First-principles data

[r²SCAN+rVV10] a free-standing (111) film of 10 cation layers cut from polar orthorhombic (Pca21) Hf0.5Zr0.5O2, polar axis c, Hf and Zr in alternate planes, with 1 × (OH⁻ added on the positive face and H⁺ added on the negative face) per 45 Å² cell (remark: not checked against measurements): avg. O bond length (O CN = 2, negative polar face) = 2.00 Å, mean Bader charge qB of oxygen with 2 cation neighbours at the negatively polarised face = -1.27 e, avg. O bond length (O CN = 3, negative polar face) = 2.15 Å, mean Bader charge qB of oxygen with 3 cation neighbours at the negatively polarised face = -1.34 e, avg. O bond length (O CN = 4, negative polar face) = 2.18 Å, mean Bader charge qB of oxygen with 4 cation neighbours at the negatively polarised face = -1.33 e
[r²SCAN+rVV10] free-standing β-Ga2O3 (010) slab (C2/m phase) with 12 cation layers, clean slab, indexed to a 12.2 × 3.0 × 5.8 Å bulk cell (remark: not checked against measurements): average bond length of 2-fold coordinated surface O = 1.83 Å, avg. Bader charge of surface O (CN = 2) = -1.19 e, average bond length of 3-fold coordinated surface O = 1.94 Å, avg. Bader charge of surface O (CN = 3) = -1.27 e